When L10 PdFe is calculated with DFT-PBE, the volume is 13.8 Å³ per atom.
When SnSi7Ge8 [Cm] (-2.4% equibiaxial strain in (100)) is calculated with MACE-MPA-0 (machine-learned potential), the volume is 21.7 Å³ per atom.